Formula; Functional; Remark; Log10 of the rate constant in cm³ molecule⁻¹ s⁻¹ (100 °C, high-pressure limit); Log10 of the rate constant in cm³ molecule⁻¹ s⁻¹ (200 °C, high-pressure limit); Log10 of the rate constant in cm³ molecule⁻¹ s⁻¹ (300 °C, high-pressure limit); Log10 of the rate constant in cm³ molecule⁻¹ s⁻¹ (400 °C, high-pressure limit)
ligand redistribution RuOF4(g) + Al(CH3)2Cl(g) → RuOClF3(g) + Al(CH3)2F(g); transition-state theory with Eckart tunneling on PW6B95-D3(BJ)//ωB97X-D3(BJ); "not checked against measurements; overstated, as the saddle lies below the reactants"; -9.8; -10.6; -11.2; -11.7
the gas-phase protolysis SiF3OH + H2O → SiF2(OH)2 + HF; transition-state theory with Eckart tunneling on ωB97M-V//ωB97X-D3(BJ); this method missed its lab check on rates; -26.9; -24.3; -22.5; -21.2